DFT results

clean (100)-oriented TiN surface, reaction [CH3O]* + Ru(tmm)(CO)3 → [CH3O]Ru(tmm)(CO)2* + CO (Ru(tmm)(CO)3 = tricarbonyl(trimethylenemethane)ruthenium) at a full inhibitor layer of trimethoxy(propyl)silane (bound by Si(nPr)(OMe)3 → SiC5H13O2* + CH3O*; 1.7 per nm²), less one molecule per cell,, in-plane cell area 1.78 nm², pressure of the gas 10 Pa / transition-state theory on r2SCAN+rVV10 (remark: not checked against measurements; a spectator ligand has slipped on or left its metal; from a constrained structure, not a true saddle; with estimated vibrations) / Arrhenius activation energy of the reaction from the adsorbed state (250 °C) 2.09 eV / log10 of the prefactor of the reaction from the adsorbed state in s⁻¹ (250 °C) 13.1 / log10 of the rate constant of the reaction from the adsorbed state in s⁻¹ (250 °C) -7.1 / log10 of the reverse rate constant in s⁻¹ (250 °C) 9.5 / log10 of the reaction probability per collision (250 °C) -10.1
clean Ru(0001), reaction HfI4 → HfI3* + I* at a full inhibitor layer of acetic acid (bound by AcOH → C2H3O2* + ½ H2; 7.6 per nm²), less one molecule per cell,, in-plane cell area 1.57 nm², pressure of the gas 10 Pa / transition-state theory on rev-vdW-DF2//r2SCAN+rVV10 (remark: not checked against measurements; from a constrained structure, not a true saddle; the top may be a constrained point on the way into the layer; with estimated vibrations) / Arrhenius activation energy of the reaction from the adsorbed state (250 °C) 0.76 eV / log10 of the rate constant of the reaction from the adsorbed state in s⁻¹ (250 °C) 6.1 / log10 of the reverse rate constant in s⁻¹ (250 °C) -7.3 / log10 of the reaction probability per collision (250 °C) -8.9
clean Mo(110), reaction Mo(cht)(CO)3 → Mo(cht)(CO)2* + CO* (Mo(cht)(CO)3 = tricarbonyl(cycloheptatriene)molybdenum) at a full inhibitor layer of pyridine (bound by pyridine → C5H4N* + ½ H2; 4.6 per nm²), in-plane cell area 1.54 nm², pressure of the gas 10 Pa / transition-state theory on optB88-vdW//r2SCAN+rVV10 (remark: not checked against measurements; a spectator ligand has slipped on or left its metal; from a constrained structure, not a true saddle; the inhibitors move aside, over an unknown barrier; the top may be a constrained point on the way into the layer; with estimated vibrations) / Arrhenius activation energy of the reaction from the adsorbed state (250 °C) 3.35 eV / log10 of the rate constant of the reaction from the adsorbed state in s⁻¹ (250 °C) -21.6 / log10 of the reverse rate constant in s⁻¹ (250 °C) -18.1 / log10 of the reaction probability per collision (250 °C) -33.6
bare W(110), reaction Hf(NMe2)4 → C8H23HfN4* + H* (by C-H scission; Hf(NMe2)4 = tetrakis(dimethylamido)hafnium) at a full inhibitor layer of chlorotrimethylsilane (bound by SiMe3Cl → SiC3H9* + Cl*; 2.0 per nm²), 1.48 nm² cell, gas at 10 Pa / transition-state theory on optB88-vdW//r2SCAN+rVV10 (remark: not checked against measurements; the inhibitors move aside, over an unknown barrier; with estimated vibrations) / Arrhenius activation energy of the reaction from the adsorbed state (250 °C) 0.80 eV / log10 of the rate constant of the reaction from the adsorbed state in s⁻¹ (250 °C) 0.8 / log10 of the reaction probability per collision (250 °C) -8.5
Cu2O(100) surface bearing 5.6 bridging OH groups per nm², representing the native oxide of copper, reaction O-H* + HfCl4 → O-HfCl3* + HCl at a full inhibitor layer of acetylacetone (enol) (bound by Hacac + OH* → C5H7O2* + H2O; 2.8 per nm²), in-plane cell area 1.43 nm², pressure of the gas 10 Pa / transition-state theory on optB88-vdW//r2SCAN+rVV10 (remark: not checked against measurements; with estimated vibrations) / Arrhenius activation energy of the reaction from the adsorbed state (250 °C) 1.00 eV / log10 of the rate constant of the reaction from the adsorbed state in s⁻¹ (250 °C) 2.4 / log10 of the reverse rate constant in s⁻¹ (250 °C) 11.2 / log10 of the reaction probability per collision (250 °C) -10.8
SiOCH model surface of methylated a-SiO2 (2.8 Si-CH3/nm², 1.4 OH/nm²), reaction O-H* + RuCp2 → O-Ru(C5H5)* + CpH (RuCp2 = bis(cyclopentadienyl)ruthenium) at a full inhibitor layer of (dimethylamino)trimethylsilane (bound by SiMe3(NMe2) + H* → SiC3H9* + C2H7N; 0.7 per nm²), in-plane cell area 1.45 nm², pressure of the gas 10 Pa / transition-state theory on r2SCAN+rVV10 (remark: not checked against measurements; one patch of a glass that a learned potential made; the slab may have a lower form; with estimated vibrations) / Arrhenius activation energy of the reaction from the adsorbed state (250 °C) 2.39 eV / log10 of the prefactor of the reaction from the adsorbed state in s⁻¹ (250 °C) 12.0 / log10 of the rate constant of the reaction from the adsorbed state in s⁻¹ (250 °C) -11.0 / log10 of the reverse rate constant in s⁻¹ (250 °C) 6.8 / Arrhenius activation energy of desorption of the gaseous product (250 °C) 1.39 eV / log10 of the prefactor of desorption of the gaseous product in s⁻¹ (250 °C) 18.6
a-Al2O3 (7.2 OH/nm²), reaction OH* + ethanedithiol → C2H5S2* + H2O (ethanedithiol = 1,2-ethanedithiol), in-plane cell area 1.11 nm², pressure of the gas 10 Pa / transition-state theory on HSE06-D3(BJ)//r2SCAN+rVV10 (remark: r2SCAN+rVV10 missed its lab check on sticking probabilities; one patch of a glass that a learned potential made; the slab has a lower form) / Arrhenius activation energy of the reaction from the adsorbed state (250 °C) 0.52 eV / log10 of the rate constant of the reaction from the adsorbed state in s⁻¹ (250 °C) 6.4 / log10 of the reverse rate constant in s⁻¹ (250 °C) 10.6 / log10 of the reaction probability per collision (250 °C) -1.9
a-Si3N4 with an areal density of 4.3 per nm² for NH2 and 4.3 per nm² for NH, reaction NH2* + CF3COOH → O2CCF3* + NH3, in-plane cell area 1.16 nm², pressure of the gas 10 Pa / transition-state theory on HSE06-D3(BJ)//r2SCAN+rVV10 (remark: r2SCAN+rVV10 missed its lab check on sticking probabilities; its edge-sharing tetrahedra may be unusually reactive; one patch of a glass that a learned potential made; the slab has a lower form) / Arrhenius activation energy of the reaction from the adsorbed state (250 °C) 0.69 eV / log10 of the rate constant of the reaction from the adsorbed state in s⁻¹ (250 °C) 5.9 / log10 of the reverse rate constant in s⁻¹ (250 °C) 2.1 / log10 of the reaction probability per collision (250 °C) -3.3
clean Cu(111), reaction SiH3(NSi2H6) → SiH2(NSi2H6)* + H*, in-plane cell area 0.88 nm², pressure of the gas 10 Pa / transition-state theory on optB88-vdW//r2SCAN+rVV10 (remark: r2SCAN+rVV10 missed its lab check on sticking probabilities) / Arrhenius activation energy of the reaction from the adsorbed state (250 °C) 0.04 eV / log10 of the rate constant of the reaction from the adsorbed state in s⁻¹ (250 °C) 12.6 / log10 of the reverse rate constant in s⁻¹ (250 °C) 7.8 / log10 of the reaction probability per collision (250 °C) -3.2
amorphous HfO2 with 6.7 OH per nm², reaction O-H* + Hf(NMe2)4 → O-Hf(NMe2)3* + HNMe2 (Hf(NMe2)4 = tetrakis(dimethylamido)hafnium) at a full inhibitor layer of iodoethane (bound by EtI → C2H5* + I*; 1.7 per nm²), less one molecule per cell,, 1.19 nm² cell, gas at 10 Pa / transition-state theory on ωB97M-V//r2SCAN+rVV10 (remark: not checked against measurements; one patch of a glass that a learned potential made; other bonds change too; with estimated vibrations) / Arrhenius activation energy of the reaction from the adsorbed state (250 °C) 0.47 eV / log10 of the rate constant of the reaction from the adsorbed state in s⁻¹ (250 °C) 8.5 / log10 of the reverse rate constant in s⁻¹ (250 °C) 4.1 / Arrhenius activation energy of desorption of the gaseous product (250 °C) 0.86 eV / log10 of the rate constant of desorption of the gaseous product in s⁻¹ (250 °C) 10.9 / log10 of the reaction probability per collision (250 °C) 0.0
a-InGaZnO4 (6.9 OH/nm²), reaction [C6H5N]H* + Hf(NMe2)4 → [C6H5N]Hf(NMe2)3* + HNMe2 (Hf(NMe2)4 = tetrakis(dimethylamido)hafnium) at a full inhibitor layer of aniline (bound by aniline + OH* → C6H6N* + H2O; 4.3 per nm²), in-plane cell area 1.16 nm², pressure of the gas 10 Pa / transition-state theory on optB88-vdW//r2SCAN+rVV10 (remark: not checked against measurements; a higher saddle may lie on the way; from a constrained structure, not a true saddle; one patch of a glass that a learned potential made; the slab has a lower form; with estimated vibrations) / Arrhenius activation energy of the reaction from the adsorbed state (250 °C) 3.05 eV / log10 of the rate constant of the reaction from the adsorbed state in s⁻¹ (250 °C) -19.9 / log10 of the reaction probability per collision (250 °C) -29.8